Computed values

V2NiSi2 (C2/m), (001) surface, 7.6 Å film by r²SCAN → specific surface energy 2.5 J/m²
GaRuO$_{4}$, (001)-oriented film, about 8 Å thick ({101} on the underlying tetragonal axes) by PBEsol → net magnetic moment μ 0.1 μB per atom
Sn$_{2}$CuAu (P1, No. 1), neutral Cu interstitial ($\mathrm{Cu_{i}}$), 24-atom cell by HISS → electronic DOS in a window of about ±0.4 eV centered on the Fermi energy 0.304 states/eV per atom
CoNi2Cu5 (Pm), neutral Ni vacancy (next to 1 Co, 7 Cu and 4 Ni), 32-atom cell, from the pure elements by r²SCAN → defect formation energy 1.3 eV
AlZn$_{3}$Ag$_{3}$ (P6$_{3}$/m, No. 176) by HSE06 → electronic DOS in a window of about ±0.4 eV centered on the Fermi energy 0.209 states/eV per atom
SnNi$_{2}$(11$\bar{2}$0) (P6$_{3}$/mmc, No. 194), 8.5 Å film by HSE06 (remark: doubtful: it includes the strain energy of another functional's geometry) → specific surface energy 1.4 J/m²
Ru3Pt (P63/mmc), Pd substituting for Ru, 1 in 18 by HSEsol → electronic DOS in a window of about ±0.4 eV centered on the Fermi energy 0.794 states/eV per atom
TmH3 (P63/mmc), (0001) surface, 12.8 Å film by HSE06 → largest local spin magnetic moment μ$_{spin}$ 1.957 μB
Zn$_{2}$Rh$_{3}$Zr (P$\bar{3}$m1, No. 164), Hf incorporated on the Zr sublattice ($\mathrm{Hf_{Zr}}$), 1 in 6 by r²SCAN → substitution energy -0.2 eV
Zn$_{2}$RuHf$_{3}$, (110)-oriented film, about 9 Å thick by HSE06 → vacuum work function 4.4 eV
Al$_{7}$NAs$_{6}$ (R3, No. 146), neutral As interstitial ($\mathrm{As_{i}}$), 42-atom cell by PBEsol (remark: doubtful) → theoretical maximum gap around the Fermi energy 0.307 eV
SnAu$_{2}$Sb(11$\bar{2}$0) (R3m, No. 160), 4.1 Å film by vdW-DF-cx → vacuum work function 4.6 eV
Rb$_{4}$SeTe (R$\bar{3}$m, No. 166) by WC → volume per atom 46 A^3/atom
NaGeSb(10$\bar{1}$0) (P6$_{3}$mc, No. 186), 3.5 Å film by PBEsol → specific surface energy 0.5 J/m²
C54 titanium disilicide (Fddd, No. 70), vanadium incorporated on the Si sublattice, 1 in 24 by HSE06 → electronic DOS in a window of about ±0.4 eV centered on the Fermi energy 0.335 states/eV per atom
gallium diiodide (C2/m, No. 12) by r²SCAN+D3(BJ) → theoretical maximum gap around the Fermi energy 1.515 eV, theoretical energy gap between occupied and unoccupied states 1.515 eV
RbScGeBr6 (P312), (11-20) surface, 14.0 Å film by r²SCAN → theoretical minimum direct band gap 3.042 eV
AlAg$_{2}$Ti(110) (P4/mmm, No. 123), 6.3 Å film by HSE06 (remark: doubtful) → electronic DOS in a window of about ±0.2 eV centered on the Fermi energy 0.366 states/eV per atom
potassium hexafluorozirconate (C2/c, No. 15), neutral K interstitial ($\mathrm{K_{i}}$), 54-atom cell by HSE06 → theoretical maximum gap around the Fermi energy 6.606 eV, theoretical energy gap between occupied and unoccupied states 1.234 eV, total magnetic moment per cell 1 μB, largest local spin magnetic moment μ$_{spin}$ 0.498 μB
L12 TiPd3 (Pm-3m), Cu substituting for Ti, 1 in 8 by PBEsol → substitution energy 1.7 eV
Pd$_{2}$Rh (I4/mmm, No. 139), Ru incorporated on the Rh sublattice ($\mathrm{Ru_{Rh}}$), 1 in 9 by PBEsol → electronic DOS in a window of about ±0.4 eV centered on the Fermi energy 1.643 states/eV per atom, spin polarization ratio near the Fermi energy -0.94 %, largest local spin magnetic moment μ$_{spin}$ 0.742 μB
LuFrS$_{2}$(11$\bar{2}$0) (R$\bar{3}$m, No. 166), 9.9 Å film by HSE06 → specific surface energy 0.5 J/m²
AcCN$_{2}$F (P2$_{1}$/m, No. 11), neutral C interstitial ($\mathrm{C_{i}}$), 40-atom cell by HSEsol → theoretical maximum gap around the Fermi energy 1.794 eV, theoretical energy gap between occupied and unoccupied states 1.794 eV, total magnetic moment per cell 2 μB, largest local spin magnetic moment μ$_{spin}$ 0.418 μB
GaNiY$_{2}$ (P4/mmm, No. 123) by r²SCAN → theoretical bandgap energy 0.0 eV